Simulation summary

Compound  Case  Functional  Remark  ΔE (separated reactants → product) [eV]
dimerized Si(100)-(2×1) with one terminal Si-H bond per dimer atom  etch step (*O)(*Si)(*SiH)SiH + F2(g) → (*O)(*SiH)SiHF + *SiF (F2 breaking the Si-Si back bond; O inserted in one of its back bonds), simulation cell of 1.18 nm²  r2SCAN+rVV10  not checked against measurements  -7.71